Q: What does DFT-HSE06 give for a regular Si-O bond near the interface of HfO2/nitrided SiO2 on Si(001) (1.4 Å into the amorphous SiO2 from interface 2, the first interface of SiO2 with HfO2, total charge 0, reaction: Si-O + H2O → Si-OH + H-O) (remark: one path at one site in one model; the reactants have a lower arrangement; not checked against measurements)?
A: The energy change from the isolated neutral site and gaseous H2O to the initial state is -0.03 eV.

Q: What does RPBE give for a normally bonded Si-N pair near the polar-face 4H-SiC/nitrided SiO2 interface (1.2 Å into the 4H-SiC from interface 2, the C face, (000-1), of 4H-SiC against nitrided SiO2, total charge 0, reaction: among the atoms of Si-N + H2O, a step that breaks O-H and forms N-H and Si-O) (remark: one path at one site in one model; not checked against measurements)?
A: The energy change from the isolated neutral site and gaseous H2O to the initial state is 1.75 eV and the final-state energy relative to the isolated neutral site and gas-phase H2O is 1.93 eV.

Task: estimate the DFT-HSE06 result for an O vacancy near the HfO2/SiO2/Si0.5Ge0.5(001) interface (Si0.5Ge0.5 strained to Si) (0.7 Å into the amorphous SiO2 from interface 1, the upper (001) face of Si0.5Ge0.5 against SiO2, total charge 0, reaction: Si-Si + H2O → Si-OH + H-Si) (remark: one path at one site in one model; not checked against measurements).
Answer: energy change from the isolated neutral site and gaseous H2O to the initial state 0.04 eV, TS energy referenced to the separated reactants, neutral site and gas-phase H2O 0.85 eV and final-state energy relative to the isolated neutral site and gas-phase H2O -1.24 eV

Q: What does DFT-r2SCAN give for an O vacancy near the interface of SiO2 on Si(001) (model 3) (0.9 Å into the Si from interface 1, total charge 0, reaction: Si-Si + H2O → Si-OH + H-Si) (remark: one path at one site in one model; the bonds that change differ from those named; the reactants have a lower arrangement; not checked against measurements)?
A: The energy change from the isolated neutral site and gaseous H2O to the initial state is -0.09 eV.

Task: estimate the DFT-r2SCAN result for oxygen vacancy near the interface of germanium (001) with GeO2 (2.1 Å into the amorphous GeO2 from interface 1, total charge 0, reaction: Ge-Ge + H2O → Ge-OH + H-Ge) (remark: one path at one site in one model; not checked against measurements).
Answer: energy change from the isolated neutral site and gaseous H2O to the initial state -0.05 eV and final-state energy relative to the isolated neutral site and gas-phase H2O 0.75 eV

Q: What does DFT-r2SCAN give for a non-defective Al-O bond near the SiO2-on-Al0.25Ga0.75N interface (polar faces) (0.1 Å into the amorphous SiO2 from interface 1, the metal face, (0001), of Al0.25Ga0.75N against SiO2, total charge 0, reaction: Al-O + H2O → Al-OH + H-O) (remark: one path at one site in one model; may include a change elsewhere in the stack; not checked against measurements)?
A: The energy change from the isolated neutral site and gaseous H2O to the initial state is -2.30 eV, the TS energy referenced to the separated reactants, neutral site and gas-phase H2O is 0.09 eV and the final-state energy relative to the isolated neutral site and gas-phase H2O is -0.06 eV.

Task: estimate the DFT-r2SCAN result for a regular Si-Si bond near the interface of SiO2 on Si0.75Ge0.25(001) strained to Si (1.5 Å into the Si0.75Ge0.25 from interface 1, total charge 0, reaction: Si-Si + H2O → Si-OH + H-Si) (remark: one path at one site in one model; not checked against measurements).
Answer: energy change from the isolated neutral site and gaseous H2O to the initial state -0.21 eV and final-state energy relative to the isolated neutral site and gas-phase H2O -0.24 eV

Task: estimate the DFT-r2SCAN result for an O vacancy in the interfacial region of orthorhombic HfO2(100) on amorphous SiO2 (5.0 Å into the amorphous SiO2 from interface 1, total charge 0, reaction: Si-Si + H2O → Si-OH + H-Si) (remark: one path at one site in one model; may include a change elsewhere in the stack; the start differs between HSE06 and r2SCAN; not checked against measurements).
Answer: energy change from the isolated neutral site and gaseous H2O to the initial state -0.36 eV